Computed values

[DFT-HSE06] ordered Sn0.5Ge0.5Te in Fdd2, (100) facet, film thickness 15.1 Å: conduction band minimum below the vacuum level = 4.14 eV
[r²SCAN+D3(BJ)] ordered Ga0.8Al0.2As in Cm, (010) facet, film thickness 8.1 Å: conduction band minimum below the vacuum level = 3.97 eV
[r²SCAN+rVV10] CdPbOCl2 in P21/c, (010) facet, film thickness 18.1 Å: conduction band minimum below the vacuum level = 3.38 eV
[DFT (LDA)] AsP5 in Cm, atomically thin sheet, 2-layer-thick film (remark: doubtful): conduction band minimum below the vacuum level = 4.59 eV